DFT results

When one adsorbed Sb atom on an W(100) substrate is calculated with transition-state theory on RPBE with r2SCAN+rVV10's prefactor (remark: the same calculation in r2SCAN+rVV10 missed its lab check on barriers), the single-path hopping rate in the second most favourable direction at 25 °C is 1.2e-08 s⁻¹, the single-path hopping rate in the second most favourable direction at 100 °C is 0.00015 s⁻¹, the single-path hopping rate in the second most favourable direction at 250 °C is 7.7 s⁻¹ and the single-path hopping rate in the second most favourable direction at 400 °C is 3100 s⁻¹.
When a single W adatom on Mo(211) is calculated with transition-state theory on PBEsol with r2SCAN+rVV10's prefactor (remark: the same calculation in r2SCAN+rVV10 missed its lab check on barriers; the adatom is metastable, as it's lower once it enters or rearranges the surface), the single-path hopping rate in the second most favourable direction at 25 °C is 6.3e-35 s⁻¹, the single-path hopping rate in the second most favourable direction at 100 °C is 1.3e-25 s⁻¹, the single-path hopping rate in the second most favourable direction at 250 °C is 5.7e-15 s⁻¹ and the single-path hopping rate in the second most favourable direction at 400 °C is 4.4e-09 s⁻¹.
We ran transition-state theory on HSE06//r2SCAN+rVV10 with r2SCAN+rVV10's prefactor on a single In adatom on Si(100)-(2×1):Cl (1 Cl per Si dimer atom) (remark: the same calculation in r2SCAN+rVV10 missed its lab check on barriers; may depend on the cell and k-mesh) and found that its single-path hopping rate in the second most favourable direction at 25 °C is 3.2e+06 s⁻¹, its single-path hopping rate in the second most favourable direction at 100 °C is 4e+07 s⁻¹, its single-path hopping rate in the second most favourable direction at 250 °C is 7.1e+08 s⁻¹ and its single-path hopping rate in the second most favourable direction at 400 °C is 3.5e+09 s⁻¹.
We ran transition-state theory on PBEsol with r2SCAN+rVV10's prefactor on a single H adatom on bare anatase TiO2(101) (remark: the same calculation in r2SCAN+rVV10 missed its lab check on barriers) and found that its single-path hopping rate in the second most favourable direction at 25 °C is 8.2e-05 s⁻¹, its single-path hopping rate in the second most favourable direction at 100 °C is 0.23 s⁻¹, its single-path hopping rate in the second most favourable direction at 250 °C is 1900 s⁻¹ and its single-path hopping rate in the second most favourable direction at 400 °C is 290000 s⁻¹.